Computed values

Q: What does r2SCAN ΔSCF on r2SCAN+rVV10 geometries give for a C atom (in a molecule with no bond to the surface; bonded to H, 2 C and Hf; one of 8 alike) of intact adsorbed Hf(MeCp)2Me(OMe) on a-SiO2 (4.1 OH/nm²) (surface coverage 0.69 nm⁻²) (remark: not checked against measurements; one small patch, and a learned potential made the glass; the surface is metastable, as it has a lower form)?
A: The core-level C 1s binding-energy shift (relative to C bonded to H, 2 C and Hf in gaseous Hf(MeCp)2Me(OMe), 1.41, 1.42 and 2.52 Å from its heavy neighbours) is 0.15 eV, the initial-state part of the C 1s shift (relative to C bonded to H, 2 C and Hf in gaseous Hf(MeCp)2Me(OMe), 1.41, 1.42 and 2.52 Å from its heavy neighbours) is 0.78 eV and the final-state (screening) part of the C 1s shift (relative to C bonded to H, 2 C and Hf in gaseous Hf(MeCp)2Me(OMe), 1.41, 1.42 and 2.52 Å from its heavy neighbours) is -0.63 eV.